Simulation summary

With hybrid DFT (HSE06), we obtain for CaCdO2 (P3121) a lowest optical phonon frequency at Γ (imaginary shown as negative) of 55.82 cm⁻¹.
Calculations on Mg3Cd3S5Te (P3m1, no. 156) with r2SCAN0 yield a calculated minimum direct band gap of 1.990 eV.